Computed values

1. Fm-3m PbF2(111) on C2/c LuNbO4(010): r2SCAN+rVV10 with HSE06 band edges valence offset (film less substrate) 0.122 eV, conduction offset (film less substrate) 0.347 eV
2. ZnS in P42/mnm, #136: r2SCAN shear modulus 22 GPa, Young's modulus 61 GPa [observed: ZnS (phase not stated): shear modulus = 33 GPa (ceramic, 293 K, polycrystal average computed from measured single-crystal data); ZnS (zinc blende, F-43m): Young's modulus = 74.5 GPa]
3. SbI3(0001) (R-3) covered by CdCl2(0001) (R-3m): r2SCAN+rVV10 work of separation 0.174 J/m², shortest distance across 3.65 Å, interface dipole -0.0288 eV
4. amorphous Si0.6La0.4O1.1N0.47 on 4H-SiC: dielectric-dependent PBE0 (remark: a learned potential made the glass) theoretical insulator gap 5.15 eV
5. Ba2Mn3Sb2O2 in I4/mmm, #139: r2SCAN net moment 0.00 μB per atom
6. P-3m1 PtS2(0001) on P-3m1 Pd3P2S8(0001): r2SCAN+rVV10 with HSE06 band edges valence offset (film less substrate) 1.23 eV, conduction offset (film less substrate) -0.0891 eV
7. GeO2(101) (P42/mnm)/Ga2O3(10-11) (R-3c) heterointerface: r2SCAN+rVV10 with HSE06 band edges valence offset (film less substrate) 0.388 eV, conduction offset (film less substrate) -0.497 eV
8. P42/mnm TiO2(100) on P63/mmc GaS(0001): r2SCAN+rVV10 with HSE06 band edges valence offset (film less substrate) -2.05 eV, conduction offset (film less substrate) -0.955 eV